Calculated properties

In1 P1, (Be$_{In}$ + Mg$_{In}$) complex by DFT-r2SCAN => (2-/0) defect level above the top of the valence band 0.00 eV
beta-Si$_{3}$N$_{4}$, (B$_{Si}$ + O$_{i}$) complex by PBE0 (remark: B_Si–O_i(+1) can rearrange into a lower defect; B_Si–O_i(0) can rearrange into a lower defect; B_Si–O_i can rearrange into a lower defect) => (0/+) defect level above the top of the valence band 0.74 eV
Ca1 O5 Ti2 (Pbam, no. 55), point defect N$_{O}$, site 4h at 0.16 0.07 0.5 by DFT-HSE06 (remark: further charges may be stable) => (+/3+) defect level above the top of the valence band 1.54 eV, (+/3+) defect level below the bottom of the conduction band 2.76 eV, (-/+) defect level above the top of the valence band 2.21 eV, (-/+) defect level below the bottom of the conduction band 2.08 eV
Bi4 Cu4 S9 (Pnma, no. 62), point defect Cl$_{S}$, site 4c at 0.03 0.25 0.88 by r2SCAN with HSE06 band edges => (-/+) defect level above the top of the valence band 1.40 eV, (-/+) defect level below the bottom of the conduction band 0.15 eV